DFT results

formula, system, functional, remark, result
amorphous In-Zn-O with In:Zn = 1:3, "O atom (bonded to 4 Zn; 3.52 Å from the defect) at interstitial H (charge -1; as a hydroxyl; nearest metals Zn at 2.2 Å, Zn at 2.4 Å, Zn at 2.4 Å, Zn at 2.4 Å and Zn at 2.4 Å)", r²SCAN, "such values missed their lab check; a learned potential made the glass; it may ionize in a larger cell; metals trap two of the electrons, and in HSE06 such forms are almost never as stable as charge +1", C_Q (e²qQ/h) of ¹⁷O 1.77 MHz; ηQ 0.51
amorphous InGaZnO4 of low density (5.24 g/cm³), "O atom (bonded to 2 Ga and 1 Zn at 1.79 to 1.91 Å), defect-free, quenched sample 3", LAK on r²SCAN geometries, such values missed their lab check; a learned potential made the glass, C_Q (e²qQ/h) of ¹⁷O 3.34 MHz
amorphous phase of In-Ga-Zn-O with 1:1:2 cation stoichiometry, "O atom (bonded to 1 Ga and 2 Zn; 2.81 Å from the defect) at interstitial H (charge -1; as H on metal; nearest metals Zn at 1.7 Å, In at 1.9 Å, Zn at 3.2 Å, Ga at 3.3 Å and Ga at 3.3 Å)", HSE06 on r²SCAN geometries, such values missed their lab check; a learned potential made the glass; usually not the lowest form at this charge, C_Q (e²qQ/h) of ¹⁷O 3.98 MHz
amorphous Ga-Zn-O with Ga:Zn = 1:2, "O atom (bonded to 2 Ga and 2 Zn; to 2 Ga and 1 Zn without the defect; 3.73 Å from the defect) at interstitial H (charge +1; as a hydroxyl; nearest metals Zn at 2.5 Å, Zn at 2.5 Å, Zn at 2.5 Å, Zn at 2.9 Å and Ga at 2.9 Å)", HSE06 on r²SCAN geometries, "such values missed their lab check; a learned potential made the glass; the sign means little, as η is near 1", C_Q (e²qQ/h) of ¹⁷O -1.75 MHz
amorphous In-Ga-Zn oxide (In:Ga:Zn = 1:3:2), "O atom (bonded to 2 In and 1 Ga; 3.48 Å from the defect) at interstitial H (charge -1; as a hydroxyl; nearest metals Zn at 2.2 Å, Ga at 2.5 Å, Ga at 2.7 Å, In at 2.8 Å and Ga at 3.0 Å)", HSE06 on r²SCAN geometries, "such values missed their lab check; a learned potential made the glass; it may ionize in a larger cell; metals trap two of the electrons, and in HSE06 such forms are almost never as stable as charge +1; includes a lasting rearrangement of the glass", C_Q (e²qQ/h) of ¹⁷O 5.39 MHz
amorphous In-Zn-O with In:Zn = 1:2, "O atom (bonded to 1 In and 3 Zn; 3.29 Å from the defect) at interstitial H (charge +1; as a hydroxyl; nearest metals Zn at 2.3 Å, Zn at 2.4 Å, In at 2.4 Å, Zn at 2.4 Å and In at 2.8 Å)", r²SCAN, such values missed their lab check; a learned potential made the glass, C_Q (e²qQ/h) of ¹⁷O 3.29 MHz; ηQ 0.32
amorphous phase of In-Ga-Zn-O with 1:1:4 cation stoichiometry, "O atom (bonded to 4 Zn; 3.11 Å from the defect) at an O vacancy (charge 0; the missing O was bonded to 1 Ga and 3 Zn; nearest metals Zn at 1.5 Å, Ga at 1.6 Å, Zn at 2.2 Å, Zn at 2.6 Å and Zn at 2.8 Å)", LAK on r²SCAN geometries, such values missed their lab check; a learned potential made the glass; includes a lasting rearrangement of the glass, C_Q (e²qQ/h) of ¹⁷O 2.53 MHz
amorphous In-Ga-Zn oxide (In:Ga:Zn = 10:1:1), "O atom (bonded to 2 In and 1 Zn; 1.75 Å from the defect) at interstitial H (charge +1; as a hydroxyl; nearest metals Zn at 2.2 Å, In at 2.5 Å, In at 2.6 Å, In at 2.7 Å and In at 2.9 Å)", HSE06 on r²SCAN geometries, such values missed their lab check; a learned potential made the glass, C_Q (e²qQ/h) of ¹⁷O 5.10 MHz
amorphous In-Ga-O with In:Ga = 1:2, "O atom (bonded to 1 In and 2 Ga; 2.82 Å from the defect) at interstitial H (charge -1; as H on metal; nearest metals In at 1.9 Å, In at 1.9 Å, Ga at 2.7 Å, Ga at 2.8 Å and Ga at 3.3 Å)", r²SCAN, such values missed their lab check; a learned potential made the glass; usually not the lowest form at this charge, C_Q (e²qQ/h) of ¹⁷O 5.65 MHz; ηQ 0.22
amorphous phase of In-Ga-Zn-O with 1:3:6 cation stoichiometry, "O atom (bonded to 2 Ga and 2 Zn; to 2 Ga and 1 Zn without the defect; 3.01 Å from the defect) at an O vacancy (charge 0; the missing O was bonded to 1 Ga and 2 Zn; nearest metals Ga at 1.5 Å, Zn at 1.6 Å, Zn at 2.6 Å, Ga at 2.9 Å and Zn at 3.7 Å)", LAK on r²SCAN geometries, such values missed their lab check; a learned potential made the glass; includes a lasting rearrangement of the glass, C_Q (e²qQ/h) of ¹⁷O 1.91 MHz
amorphous Ga-Zn-O with Ga:Zn = 1:1, "O atom (bonded to 2 Ga and 1 Zn; 3.44 Å from the defect) at interstitial H (charge +1; as a hydroxyl; nearest metals Ga at 2.4 Å, Ga at 2.4 Å, Ga at 2.9 Å, Ga at 3.1 Å and Ga at 3.7 Å)", HSE06 on r²SCAN geometries, such values missed their lab check; a learned potential made the glass, C_Q (e²qQ/h) of ¹⁷O 5.51 MHz
a-Ga₂O₃, "O atom (bonded to 3 Ga; 3.30 Å from the defect) at an O vacancy holding two H (charge 0; as two H on metals; the missing O was bonded to 3 Ga; nearest metals Ga at 1.6 Å, Ga at 1.8 Å, Ga at 2.7 Å, Ga at 2.8 Å and Ga at 3.4 Å)", HSE06 on r²SCAN geometries, such values missed their lab check; a learned potential made the glass, C_Q (e²qQ/h) of ¹⁷O 6.15 MHz
amorphous phase of In-Ga-Zn-O with 2:1:2 cation stoichiometry, "O atom (bonded to 3 In and 1 Zn; 3.48 Å from the defect) at interstitial H (charge +1; as a hydroxyl; nearest metals In at 2.6 Å, Zn at 2.7 Å, In at 2.7 Å, In at 2.7 Å and In at 2.8 Å)", r²SCAN, such values missed their lab check; a learned potential made the glass, C_Q (e²qQ/h) of ¹⁷O -2.58 MHz; ηQ 0.29
amorphous phase of In-Ga-Zn-O with 4:2:3 cation stoichiometry, "O atom (bonded to 4 In; 2.70 Å from the defect) at an O vacancy holding one H (charge +1; as H on metal; the missing O was bonded to 3 In and 1 Zn; nearest metals In at 2.1 Å, In at 2.3 Å, Zn at 2.4 Å, In at 2.7 Å and Zn at 3.1 Å)", HSE06 on r²SCAN geometries, such values missed their lab check; a learned potential made the glass, C_Q (e²qQ/h) of ¹⁷O -4.00 MHz
a-In₂O₃, "O atom (bonded to 4 In at 2.06 to 2.60 Å), defect-free, quenched sample 4", LAK on r²SCAN geometries, such values missed their lab check; a learned potential made the glass, C_Q (e²qQ/h) of ¹⁷O -1.73 MHz
amorphous phase of In-Ga-Zn-O with 2:1:1 cation stoichiometry, "O atom (neighbours Ga at 2.00 Å (which has 5 O), In at 2.06 Å (4 O), In at 2.27 Å (5 O), In at 2.31 Å (3 O); 2.82 Å from the defect) at an O vacancy holding one H (charge -1; as H on metal; the missing O was bonded to 4 In; nearest metals In at 1.9 Å, In at 2.4 Å, In at 2.7 Å, In at 2.9 Å and In at 3.5 Å)", r²SCAN, "such values missed their lab check; a learned potential made the glass; it may ionize in a larger cell; metals trap two of the electrons, and in HSE06 such forms are almost never as stable as charge +1", C_Q (e²qQ/h) of ¹⁷O -3.49 MHz; ηQ 0.71
amorphous In-Ga-O with In:Ga = 1:1, "O atom (bonded to 3 In and 1 Ga; 3.48 Å from the defect) at interstitial H (charge +1; as a hydroxyl; nearest metals Ga at 2.5 Å, Ga at 2.7 Å, In at 2.7 Å, In at 2.7 Å and Ga at 2.8 Å)", r²SCAN, "such values missed their lab check; a learned potential made the glass; the sign means little, as η is near 1", C_Q (e²qQ/h) of ¹⁷O -3.03 MHz; ηQ 0.93
amorphous phase of In-Ga-Zn-O with 5:1:6 cation stoichiometry, "O atom (bonded to 2 In and 1 Zn; to 2 In and 2 Zn without the defect; 1.79 Å from the defect) at an O vacancy (charge +2; the missing O was bonded to 2 In and 2 Zn; nearest metals In at 2.5 Å, Zn at 2.6 Å, Zn at 2.6 Å, Zn at 2.6 Å and In at 2.7 Å)", LAK on r²SCAN geometries, such values missed their lab check; a learned potential made the glass, C_Q (e²qQ/h) of ¹⁷O 3.11 MHz